Simulation summary

| crystal | theory | Mo–C distance in the transition state, breaking bond [angstrom] | modulus of the imaginary harmonic frequency of the transition structure on a rigid slab [cm-1] | total net Bader charge of the adsorbed species in the TS geometry [e] | ZPE difference between transition state and initial state [eV] |
|---|---|---|---|---|---|
| reaction Mo(EtCp)2* → Mo(EtCp)* + (EtCp)* on Mo(110) | rev-vdW-DF2 | 3.22 | 15 | -1.12 | 0.06 |